At the r²SCAN level, In on the C site (InC) in cubic tantalum carbide [No. 225] (Δμ_i ≤ 0 and vacancy E_f ≥ 0 as the only bounds on the rich limits, no limits from other compounds) (remark: not checked against measurements) shows a solution energy (Ta-rich, In from bulk In) of 7.99 eV and a solution energy (C-rich, In from bulk In) of 8.62 eV.
According to r2SCAN+rVV10 on r2SCAN geometries, an extra Mn atom in amorphous Al2O3 (charge +1, Fermi level at mid-gap, mean over cells' lowest sites) (remark: not checked against measurements; a learned potential made the glass; charge or spin leaves the guest in some cells) has a solution energy (against bulk Mn) of 0.98 eV and a solution energy (against a free Mn atom) of -2.48 eV.
According to RPBE on r2SCAN geometries, Pt on O's site in IrO2 [P42/mnm] (remark: not checked against measurements) has a solution energy (against bulk Pt and O2) of 5.96 eV.
At the RPBE on rescaled r2SCAN geometries level, Ar trapped at a vacancy in W [Im-3m] (Ar next to 14 W, including the vacancy's formation, Ar taken from Ar gas) (remark: not checked against measurements) shows a solution energy (without zero-point energy) of 9.79 eV and a solution energy (with zero-point energy from r2SCAN) of 9.82 eV.
According to r²SCAN, Cl trapped at a vacancy of W in WN [Pm-3m] (Cl next to 3 W and 7 N, host N displaced off the lattice sites, including the vacancy's formation, Cl taken from Cl2 gas, removed W referred to the pure element) (remark: not checked against measurements) has a solution energy (without zero-point energy) of 3.04 eV and a solution energy (with zero-point energy) of 3.08 eV.
According to r2SCAN on r2SCAN+rVV10 geometries, one NO molecule in organosilicate glass (SiCOH) with one methyl group to each Si (modelled as Si22C22O33H66) (at one cell's lowest site, centred 2.64 Å from the nearest atom of the undisturbed glass, closest contact N to H 2.49 Å) (remark: not checked against measurements; the glass is a bond-switching model; the search can miss sites where the gas takes an electron or reacts) has a solution energy (from the free gas, negative if bound) of -0.09 eV.
According to RPBE on r2SCAN geometries, interstitially incorporated La in amorphous Ru46W28N26 (relaxation started from the biggest holes in the network, averaged over sites) (remark: not checked against measurements; a learned potential made the glass; an estimate, as the glass settled further at some sites) has a solution energy (against bulk La) of -1.70 eV.
At the optB86b-vdW on r2SCAN geometries level, Hf on Ni's site in Ni2Al3 [P-3m1] (remark: not checked against measurements; may not be converged with the cell's size) shows a solution energy (against bulk Hf and bulk Ni) of 3.87 eV.
At the RPBE on rescaled r2SCAN geometries level, one C atom captured by the Ta monovacancy in tetragonal Ta4N5 [No. 87] (1 N around C, host N atoms off their lattice positions, vacancy creation counted, CH4 precursor with H2 by-product, pure Ta reference) (remark: not checked against measurements; a site further from the vacancy may bind it more) shows a solution energy (without zero-point energy) of 6.21 eV and a solution energy (with zero-point energy from r2SCAN) of 5.71 eV.
According to DD-PBE0 on r2SCAN geometries, a single Nb atom inserted into an amorphous SiN:H network with 20 at.% H (defect charge +2, E_F at mid-gap, mean over cells (lowest-energy site in each)) (remark: not checked against measurements; the glass is a bond-switching model) has a solution energy (against a free Nb atom) of -3.98 eV.
According to RPBE on r2SCAN geometries, interstitial Nb in Ti2AlN [P63/mmc] (remark: not checked against measurements; it pushes an atom of Al off its site) has a solution energy (against bulk Nb) of 3.20 eV.
At the r²SCAN level, an extra Mo atom in amorphous As2Se3 (charge +1, Fermi level at mid-gap, mean over cells' lowest sites) (remark: not checked against measurements; a learned potential made the glass; the guest binds to a flaw of the glass in some cells) shows a solution energy (against bulk Mo) of -0.16 eV and a solution energy (against a free Mo atom) of -5.77 eV.
According to PBEsol on r2SCAN geometries, interstitially incorporated Be in amorphous TiSi (relaxation started from the biggest holes in the network, averaged over sites) (remark: not checked against measurements; a learned potential made the glass) has a solution energy (against bulk Be) of 0.02 eV.
According to PBEsol on r2SCAN geometries, an interstitial Zn atom (Zn_i) in hexagonal tantalum diboride [No. 191] (remark: not checked against measurements; it pushes an atom of B off its site) has a solution energy (against bulk Zn) of 7.58 eV.
According to r²SCAN, Y on the Ti site (YTi) in orthorhombic titanium disilicide [No. 70] (remark: not checked against measurements) has a solution energy (against bulk Y and bulk Ti) of 2.32 eV.
According to r2SCAN+rVV10 on rescaled r2SCAN geometries, one Br atom captured by the Os monovacancy in cubic OsAl [No. 221] (Br with 8 Al and 6 Os neighbors, incl. vacancy formation, μ_Br from HBr with H2 released, μ_Os from pure Os) (remark: not checked against measurements) has a solution energy (without zero-point energy) of 4.07 eV and a solution energy (with zero-point energy from r2SCAN) of 4.06 eV.
At the optB86b-vdW on r2SCAN geometries level, Ta on Ru's site in Ru2Al3 [I4/mmm] (remark: not checked against measurements) shows a solution energy (against bulk Ta and bulk Ru) of 1.77 eV.
At the r²SCAN level, one P atom captured by the Si monovacancy in hexagonal tantalum disilicide [No. 180] (P with 5 Ta and 7 Si neighbors, incl. vacancy formation, μ_P from PH3 with H2 released, μ_Si from pure Si) (remark: not checked against measurements) shows a solution energy (without zero-point energy) of 0.07 eV and a solution energy (with zero-point energy) of -0.12 eV.
At the optB86b-vdW on r2SCAN geometries level, K on the Mo site (KMo) in hexagonal molybdenum monocarbide [No. 187] (Δμ_i ≤ 0 and vacancy E_f ≥ 0 as the only bounds on the rich limits, no limits from other compounds) (remark: not checked against measurements) shows a solution energy (Mo-rich, K from bulk K) of 9.79 eV and a solution energy (C-rich, K from bulk K) of 9.34 eV.
At the r²SCAN level, vanadium on the Cu site in tetragonal copper dialuminide [No. 140] (Δμ_i ≤ 0 and vacancy E_f ≥ 0 as the only bounds on the rich limits, no limits from other compounds) (remark: not checked against measurements) shows a solution energy (Cu-rich, V from bulk V) of 1.12 eV and a solution energy (Al-rich, V from bulk V) of 0.64 eV.
At the r²SCAN level, interstitial V in RuSi [Pm-3m] (remark: not checked against measurements; the lone guest isn't fully relaxed; it pushes an atom of Si off its site) shows a solution energy (against bulk V) of 6.52 eV.
At the PBEsol on r2SCAN geometries level, Na on Zr's site in ZrSi2 [Cmcm] (remark: not checked against measurements) shows a solution energy (against bulk Na and bulk Zr) of 3.54 eV.
At the RPBE on r2SCAN geometries level, Pd on C's site in Ta2C [P-3m1] (rich limits set by the pure elements or spontaneous vacancies, ignoring other compounds) (remark: not checked against measurements) shows a solution energy (Ta-rich, Pd from bulk Pd) of 4.69 eV and a solution energy (C-rich, Pd from bulk Pd) of 6.68 eV.
At the optB86b-vdW on r2SCAN geometries level, Pt on Ti's site in Ti2CN [I41/amd] (an ordered alloy) (remark: not checked against measurements) shows a solution energy (against bulk Pt and bulk Ti) of 6.50 eV.
According to PBEsol on r2SCAN geometries, a Sc substitutional (ScRu) in hexagonal ruthenium [No. 194] (remark: not checked against measurements) has a solution energy (against bulk Sc) of -0.24 eV.
At the PBEsol on r2SCAN geometries level, an isolated Rh atom dissolved in borosilicate glass (B/Si = 4/15) (defect charge -1, E_F at mid-gap, mean over cells (lowest-energy site in each)) (remark: not checked against measurements; the glass is a bond-switching model) shows a solution energy (against bulk Rh) of 5.02 eV and a solution energy (against a free Rh atom) of -1.66 eV.
At the RPBE on r2SCAN geometries level, Cr on the Mo site (CrMo) in tetragonal molybdenum disilicide [No. 139] (Δμ_i ≤ 0 and vacancy E_f ≥ 0 as the only bounds on the rich limits, no limits from other compounds) (remark: not checked against measurements; may not be converged with the cell's size) shows a solution energy (Mo-rich, Cr from bulk Cr) of 0.63 eV and a solution energy (Si-rich, Cr from bulk Cr) of -0.75 eV.
According to PBEsol on r2SCAN geometries, an extra Co atom in amorphous AlN (charge +1, Fermi level at mid-gap, mean over cells' lowest sites) (remark: not checked against measurements; a learned potential made the glass) has a solution energy (against bulk Co) of 1.74 eV and a solution energy (against a free Co atom) of -4.08 eV.
According to RPBE on r2SCAN geometries, an interstitial Be atom (Be_i) in cubic tantalum [No. 229] (remark: not checked against measurements) has a solution energy (against bulk Be) of 2.41 eV.
According to PBE0-D3(BJ) on r2SCAN+rVV10 geometries, one Ar atom in SnO2 in non-crystalline form (site of lowest insertion energy in one supercell, nearest atom of the unperturbed glass 1.93 Å from its center, tightest contact Ar–O 2.56 Å) (remark: not checked against measurements; a learned potential made the glass) has a solution energy (from the free gas, negative if bound) of 2.20 eV.
At the r2SCAN+rVV10 on rescaled r2SCAN geometries level, an interstitial P atom (P_i) in cubic purple plague [No. 225] (most stable, P-for-Au kick-out, P surrounded by 8 Al, host Au relaxed off lattice sites, reservoir P2(g)) (remark: not checked against measurements; the lowest interstitial has a host atom off its site, which may take a high barrier to reach; in the undisturbed crystal it would dissolve less, bind to vacancies more strongly and perhaps move faster) shows a solution energy (without zero-point energy) of 0.53 eV and a solution energy (with zero-point energy from r2SCAN) of 0.54 eV.
According to PBE0-D3(BJ) on r2SCAN+rVV10 geometries, one H2O molecule in MgAl2O4 in non-crystalline form (site of lowest insertion energy in one supercell, nearest atom of the unperturbed glass 2.18 Å from its center, tightest contact H–O 1.65 Å) (remark: not checked against measurements; a learned potential made the glass; bonds of the glass change; for the intact gas, which may also react with the glass) has a solution energy (from the free gas, negative if bound) of -0.61 eV.